Crystal  Symmetry  Case  Theory  Result
MgTiN₂  #166  Bi_Ti defect  the study of a defect (r2SCAN, against HSE06's band edges)  defect formation energy at mid-gap under the most favorable growth conditions 4.83 eV
Ag6SiO4(SO4)  I41/amd  Fe on Si's site  the study of a defect (r2SCAN, against HSE06's band edges)  defect formation energy at mid-gap under the most favorable growth conditions 1.03 eV; defect formation energy E_f (most stable site, E_F at mid-gap, growth conditions favoring the defect) 1.03 eV
AgCu₂SbSe₄  #121  Nᵢ defect  the study of a defect (r2SCAN, against HSE06's band edges)  defect formation energy at mid-gap under the most favorable growth conditions 3.73 eV; interstitial formation energy at mid-gap (elemental reference) 2.70 eV
ordered Mg₀.₄Cd₀.₂Zn₀.₄Te  #119  As_Te defect  the study of a defect (r2SCAN+rVV10, against HSE06's band edges, with one trapped carrier's self-interaction removed)  defect formation energy at mid-gap under the most favorable growth conditions 0.27 eV; defect formation energy E_f (most stable site, E_F at mid-gap, growth conditions favoring the defect) 0.27 eV
ilmenite-type ZnGeO3  R-3  interstitial Na  the study of a defect (r2SCAN, against HSE06's band edges)  defect formation energy at mid-gap under the most favorable growth conditions 1.21 eV; interstitial formation energy at mid-gap (elemental reference) -0.78 eV
ordered ZnTe₀.₇₅Se₀.₂₅  #215  Alᵢ defect  the study of a defect (r2SCAN+rVV10, against HSE06's band edges)  defect formation energy at mid-gap under the most favorable growth conditions 2.54 eV; interstitial formation energy at mid-gap (elemental reference) 2.43 eV
monoclinic Cu₂SiS₃  -  B_Si defect  the study of a defect (r2SCAN, against HSE06's band edges)  defect formation energy at mid-gap under the most favorable growth conditions 0.44 eV
ordered Sb₂Se₀.₇₅S₂.₂₅  #2  Fᵢ defect  the study of a defect (r2SCAN+rVV10, against HSE06's band edges)  defect formation energy at mid-gap under the most favorable growth conditions 0.33 eV; interstitial formation energy at mid-gap (elemental reference) -2.78 eV
dehydroxylated pyrophyllite (Al₂Si₄O₁₁)  #2  Sb_Si defect  the study of a defect (r2SCAN+rVV10, against HSE06's band edges, with one trapped carrier's self-interaction removed)  defect formation energy at mid-gap under the most favorable growth conditions 1.99 eV
Si2ON2  Cmc21  interstitial H  the study of a defect (r2SCAN, against HSE06's band edges)  defect formation energy at mid-gap under the most favorable growth conditions 2.19 eV
SrO3  Aea2  As on O's site  the study of a defect (r2SCAN, against HSE06's band edges, with one trapped carrier's self-interaction removed)  defect formation energy at mid-gap under the most favorable growth conditions 0.29 eV
BeP₂ (beryllium diphosphide)  #15  vanadium atom occupying a P lattice site  the study of a defect (r2SCAN, against HSE06's band edges)  defect formation energy at mid-gap under the most favorable growth conditions 3.72 eV
PdSi₆₄  #215  Nᵢ defect  the study of a defect (r2SCAN, against HSE06's band edges)  defect formation energy at mid-gap under the most favorable growth conditions 2.25 eV; interstitial formation energy at mid-gap (elemental reference) 0.01 eV
Ca₂Bi₂O₅  #2  Sᵢ defect  the study of a defect (r2SCAN, against HSE06's band edges)  defect formation energy at mid-gap under the most favorable growth conditions 2.54 eV; interstitial formation energy at mid-gap (elemental reference) 1.32 eV
N6S5  C2/c  interstitial Li  the study of a defect (r2SCAN+rVV10, against HSE06's band edges)  defect formation energy at mid-gap under the most favorable growth conditions -0.15 eV; interstitial formation energy at mid-gap (elemental reference) -2.42 eV
pyrite-type platinum dinitride  -  Mo_Pt defect  the study of a defect (r2SCAN, against HSE06's band edges)  defect formation energy at mid-gap under the most favorable growth conditions 2.01 eV